PdHfS2 in P3m1 / r²SCAN+rVV10 / average volume per atom 19.0 Å3/atom
K₂SrTeI₂ in Ibam / r²SCAN+rVV10 / average volume per atom 40.7 Å3/atom
CsK4NaIn2NHS5 in P1 / r²SCAN+rVV10 / average volume per atom 26.8 Å3/atom
CuVO4 in C2/c / r²SCAN+U / average volume per atom 12.4 Å3/atom